Computed values

* NbZr3O8 in I4/mmm: r2SCAN bulk modulus 263 GPa